{"compound": "bilayer of GaSe-type Ga2SSe (S-Ga-Ga-Se from the bottom) on PtSe2 in AbC CaaC stacking", "system": "atomic planes listed from the bottom, A/B/C for anions, layers strained to share one in-plane unit cell", "method": "HSE06-D3(BJ) on r2SCAN+rVV10 geometries", "remark": "not checked against measurements", "potential step ΔV (upper minus lower vacuum) [mV]": 271.2}
{"compound": "MgBr2 on SnSe2 in antiparallel AbC CbA stacking", "system": "atomic planes listed from the bottom, A/B/C for anions, layers strained to share one in-plane unit cell", "method": "optB86b-vdW", "remark": "not checked against measurements", "potential step ΔV (upper minus lower vacuum) [mV]": 68.5}
{"compound": "bilayer of GaSe-type Ga2SSe (Se-Ga-Ga-S from the bottom) on GaSe in AbbA BccB stacking", "system": "atomic planes listed from the bottom, A/B/C for anions, layers strained to share one in-plane unit cell", "method": "HSE06-D3(BJ) on r2SCAN+rVV10 geometries", "remark": "not checked against measurements", "potential step ΔV (upper minus lower vacuum) [mV]": -232.5}